Computed values

Formula  Space group  Case  Functional  Density of states N(E) averaged over approximately E_F ± 0.4 eV [states/eV per atom]
Mg5Ag2Zn  Pbam, orthorhombic  Ga_Zn, 1 in 4  DFT-LDA  0.279